DFT results

- LiAg$_{2}$Cd (space group No. 59): DFT-r2SCAN volume 17.3 Å³/atom
- Nb3Co (space group Pm-3n), (210) surface: DFT-r2SCAN surface energy 2.59 J/m2
- Mg$_{2}$ZnTe$_{3}$ (space group No. 36): DFT-HSE06 calculated least direct gap 3.02 eV
- MgBe$_{2}$Se$_{3}$ (space group No. 9): G0W0 with spin-orbit coupling calculated band gap 4.29 eV
- Ag2MoO4 (space group Fd-3m), (310) surface: r2SCAN+rVV10 surface energy 0.67 J/m2
- MgNiTe2 (space group P-3m1): DFT-r2SCAN shear modulus 28 GPa, Young's modulus 73 GPa
- LiAsF6 (space group R-3), element: F, hole: whole: r2SCAN, with a whole hole first inflection of the F K edge with a whole hole 686.4 eV, first peak of the F K edge with a whole hole 686.8 eV, cross-section at the first peak of the F K edge with a whole hole 0.789 Mb, tallest peak of the F K edge with a whole hole 692.8 eV
- (010) TlCuHfS$_{3}$ surface (space group No. 63): DFT-r2SCAN surface energy 0.18 J/m2
- (0001) HoMn$_{2}$ surface (space group No. 194): DFT-r2SCAN surface energy 1.55 J/m2
- MgGa10O16 (space group R3m), temperature: 300: Boltzmann equation in the hybrid HSE06 mean lattice thermal conductivity at 300 K by the Boltzmann equation in HSE06 12.49 W/(m K), lattice thermal conductivity in its worst direction at 300 K by the Boltzmann equation in HSE06 12.18 W/(m K), ratio of the best direction's lattice thermal conductivity to the worst's at 300 K by the Boltzmann equation in HSE06 1.08, mean width of the phonons, as a share of their frequency, at 300 K by the Boltzmann equation in HSE06 1.73 %
- (10-11) Chevrel-phase NaMo$_{6}$Se$_{8}$ surface: DFT-r2SCAN work function 4.66 eV
- NiMnSc2O6 (space group P21/c), (010) surface: DFT-r2SCAN surface energy 1.70 J/m2
- (21-31) CaNiZn surface (space group No. 189), no spin: DFT-r2SCAN surface energy 0.93 J/m2
- Ge$_{2}$SiSb$_{3}$ (space group No. 12): r2SCAN+D4 net moment 0.00 μB/atom
- Ba$_{2}$YGaTe$_{5}$ (space group No. 36): Boltzmann equation in r2SCAN share of the lattice thermal conductivity that is tunnelling between modes at 300 K by the Boltzmann equation in r2SCAN 8.64 %, ratio of the best direction's lattice thermal conductivity to the worst's at 300 K by the Boltzmann equation in r2SCAN 4.38, lattice thermal conductivity in its worst direction at 300 K by the Boltzmann equation in r2SCAN 0.51 W/(m K), mean width of the phonons, as a share of their frequency, at 300 K by the Boltzmann equation in r2SCAN 1.76 %, mean lattice thermal conductivity at 300 K by the Boltzmann equation in r2SCAN 1.17 W/(m K), mean lattice thermal conductivity in r2SCAN at 300 K in grains of 20 nm 0.646 W/(m K)
- Hf$_{2}$TlC MAX phase: DFT-r2SCAN volume 17.7 Å³/atom
- (010) ZrSb surface (space group No. 63): r2SCAN+rVV10 work function 4.58 eV
- Ti$_{2}$Mo$_{3}$ (space group No. 166), spin-orbit: if heavy: anisotropic Eliashberg theory in r2SCAN superconducting temperature by anisotropic Eliashberg theory in r2SCAN, with any correction for spin-orbit coupling 2.5 K
- Sn$_{4}$SbSe$_{7}$ (space group No. 8): r2SCAN+rVV10 density 5.90 g/cm³, energy above competing phases 39 meV/atom, cohesive energy 3.35 eV/atom, states at Fermi level 0.29 per eV per atom
- MgHfCl6 (space group P-31c): r2SCAN+U+rVV10 lattice thermal conductivity in r2SCAN+U with dispersion forces at 300 K in the best direction 2.5 W/(m K)
- BaV$_{3}$O$_{8}$ (space group No. 11), gap: HSE06, wavelength: 365, thickness: 500: r2SCAN+U with independent particles and HSE06's gap, where absorption reaches 1 per μm (remark: by direct transitions alone, 0.02 eV above the indirect gap) photon energy at which absorption reaches 1 per μm 3.08 eV
- ZnAl$_{4}$ (space group No. 166): DFT-r2SCAN root-mean-square Fermi velocity 14.30 10⁵ m/s, plasma frequency along a 10.68 eV, plasma frequency along b 10.68 eV, plasma frequency along c 10.49 eV
- (111) Y$_{3}$ZrO surface (space group No. 123): r2SCAN+rVV10 work function 3.65 eV
- orthorhombic Bi$_{2}$S$_{3}$: optB88-vdW net moment 0.00 μB/atom